Compound & Space group & System & Theory & Electron affinity [eV] \\
\hline
Cd$_{5}$HgSe$_{3}$Te$_{3}$(010) slab & Cm, #8 & 6.7 Å film & r2SCAN & 3.9 \\
MgSiN$_{2}$ & - & (110)-oriented film, about 10 Å thick (on the ordered crystal's own axes) & LDA & 2.7 \\